First-principles data

Formula  Symmetry  Functional  Remark  Enthalpy of mixing ΔH_mix from the Fd-3m end members AlH3 and GaH3 [meV atom⁻¹]
AlGaH6  Imma  DFT (r2SCAN)  -  13.16
Al3GaH12  R-3m  LDA (VWN)  doubtful: it includes the strain energy of another functional's geometry  10.01